DFT results

Within r²SCAN+rVV10 with the gap of HSE06, with independent particles, K4ZnBi2 in C2221, orthorhombic is found to have a max. principal optical refractive index extrapolated to zero photon energy of 3.14 and a single-oscillator energy E0 of 2.7 eV.

SnSi3O8 in P3221, trigonal was studied in r²SCAN with the gap of HSE06, with independent particles, where its max. principal optical refractive index extrapolated to zero photon energy equals 1.56 and its single-oscillator energy E0 equals 12.6 eV.

Within r²SCAN with the gap of HSE06, with independent particles, YSc3O6 in Ia-3, cubic is found to have a max. principal optical refractive index extrapolated to zero photon energy of 1.96 and a single-oscillator energy E0 of 10.0 eV.

Within r²SCAN with the gap of G0W0 from r²SCAN, with independent particles, AgGa2AsSe2 in I-4m2, tetragonal (gap: G0W0) is found to have a max. principal optical refractive index extrapolated to zero photon energy of 2.96 and a single-oscillator energy E0 of 2.6 eV.

Sb2Te3 in Pnma was studied in r²SCAN with the gap of HSE06, with independent particles, where its max. principal optical refractive index extrapolated to zero photon energy equals 6.00 and its single-oscillator energy E0 equals 1.8 eV.

Mg2Te3O8 in C2/c, monoclinic was studied in r²SCAN with the gap of HSE06, with independent particles, where its max. principal optical refractive index extrapolated to zero photon energy equals 2.00 and its single-oscillator energy E0 equals 8.1 eV.

Bi3SbO7 in P-1, triclinic (gap: G0W0) was studied in r²SCAN with the gap of G0W0 from r²SCAN, with independent particles, where its max. principal optical refractive index extrapolated to zero photon energy equals 2.23 and its single-oscillator energy E0 equals 7.9 eV.

Ba2YInTe5 in Cmc21 was studied in r²SCAN with the gap of HSE06, with independent particles, where its max. principal optical refractive index extrapolated to zero photon energy equals 2.74 and its single-oscillator energy E0 equals 4.1 eV.

LiSrN in P42/mmc, tetragonal was studied in r²SCAN+rVV10 with the gap of HSE06, with independent particles, where its max. principal optical refractive index extrapolated to zero photon energy equals 2.45 and its single-oscillator energy E0 equals 4.1 eV.

Within r²SCAN with the gap of HSE06, with independent particles, antimony sulfide in Pnma, orthorhombic is found to have a max. principal optical refractive index extrapolated to zero photon energy of 3.78 and a single-oscillator energy E0 of 3.6 eV.

ilmenite-type sodium bismuthate(V) was studied in r²SCAN with the gap of HSE06, with independent particles, where its max. principal optical refractive index extrapolated to zero photon energy equals 2.01 and its single-oscillator energy E0 equals 7.0 eV.

Within r²SCAN with the gap of HSE06, with independent particles, Ca2HfO4 in Pbam, orthorhombic is found to have a max. principal optical refractive index extrapolated to zero photon energy of 1.92 and a single-oscillator energy E0 of 10.5 eV.

Within r²SCAN with the gap of G0W0 from r²SCAN, with independent particles, aluminum arsenide (gap: G0W0) is found to have a max. principal optical refractive index extrapolated to zero photon energy of 2.77 and a single-oscillator energy E0 of 5.5 eV.

olivine-type LiScGeO4 was studied in r²SCAN with the gap of HSE06, with independent particles, where its max. principal optical refractive index extrapolated to zero photon energy equals 1.82 and its single-oscillator energy E0 equals 10.6 eV.

Within r²SCAN with the gap of HSE06, with independent particles, α-strontium metasilicate in C2/c, monoclinic is found to have a max. principal optical refractive index extrapolated to zero photon energy of 1.62 and a single-oscillator energy E0 of 13.1 eV.

Within r²SCAN+rVV10 with the gap of HSE06, with independent particles, Cu2CdSiSe4 in Pmn21, orthorhombic is found to have a max. principal optical refractive index extrapolated to zero photon energy of 2.74 and a single-oscillator energy E0 of 4.8 eV.